{"compound": "Cl/Si0.5Ge0.5(100)-(2×1) with two Cl per dimer, one on each atom", "system": "surface Cl atom (bonded to Al of the adsorbate; 2.4 Å above the adsorbate-free surface's top heavy atom) beside reacted AlMe2(OiPr) (split into C4H10AlClO (with Cl from the slab, with no bond to the surface) and CH3 (on Ge)), areal coverage of 0.82 per square nanometer", "method": "r2SCAN+rVV10", "remark": "one random arrangement of the alloy; other products may be lower", "bond length between surface Cl and adsorbate Al [Å]": 2.11}